DFT results

trigonal NdSmGeBr2 (P3m1) was studied in r2SCAN+rVV10 shifted to the HSE06 gap, where its refractive index at 589 nm (across c) equals 1.79 and its refractive index at 589 nm (along c) equals 3.28. Mg2NCl (R-3m) was studied in r2SCAN shifted to the HSE06 gap, where its refractive index at 589 nm (across c) equals 2.02 and its refractive index at 589 nm (along c) equals 2.14. trigonal GaSiSe3 (P-31m) was studied in r2SCAN+rVV10 shifted to the HSE06 gap, where its refractive index at 589 nm (across c) equals 3.68 and its refractive index at 589 nm (along c) equals 3.02. Within r2SCAN+rVV10 shifted to the HSE06 gap, rhombohedral RbAgB2Br8 (R-3) is found to have a refractive index at 589 nm (across c) of 1.93 and a refractive index at 589 nm (along c) of 1.92. monoclinic C16H14CuO6 (P2_1/c) was studied in r2SCAN+rVV10 shifted to the HSE06 gap, where its refractive index at 589 nm (along b) equals 1.67, its refractive index at 589 nm (at 26° from c) equals 1.69 and its refractive index at 589 nm (at 37° from a) equals 1.84. Within r2SCAN shifted to the HSE06 gap, La2O2(SeO4) (C2/c) is found to have a refractive index at 589 nm (perpendicular to the bc plane) of 1.94, a refractive index at 589 nm (along c) of 1.96 and a refractive index at 589 nm (along b) of 1.97. Within r2SCAN+rVV10 shifted to the HSE06 gap, monoclinic TiTe5 (Cm) is found to have a refractive index at 589 nm (at 4° from a) of 3.46, a refractive index at 589 nm (along b) of 3.61 and a refractive index at 589 nm (nearly perpendicular to the ab plane) of 3.99. monoclinic Cs2CePmSe4 (P2/m) was studied in r2SCAN+rVV10 shifted to the HSE06 gap, where its refractive index at 589 nm (perpendicular to the ab plane) equals 2.11, its refractive index at 589 nm (along b) equals 2.20 and its refractive index at 589 nm (along a) equals 2.20. AgAlO2 (I-42d) was studied in r2SCAN shifted to the HSE06 gap, where its refractive index at 589 nm (across c) equals 1.95 and its refractive index at 589 nm (along c) equals 1.93. Within r2SCAN+rVV10 shifted to the HSE06 gap, monoclinic C10H6ClNO (P2_1/c) is found to have a refractive index at 589 nm (along b) of 1.72, a refractive index at 589 nm (perpendicular to the bc plane) of 1.95 and a refractive index at 589 nm (along c) of 2.48. Within r2SCAN shifted to the HSE06 gap, Ca2NiH4 (C2/c) is found to have a refractive index at 589 nm (at 53° from a) of 2.54, a refractive index at 589 nm (along b) of 2.72 and a refractive index at 589 nm (at 32° from c) of 2.76. Within r2SCAN+rVV10 shifted to the HSE06 gap, orthorhombic Bi3GaTe6 (Cmc2_1) is found to have a refractive index at 589 nm (along a) of 5.01, a refractive index at 589 nm (along b) of 5.28 and a refractive index at 589 nm (along c) of 5.21.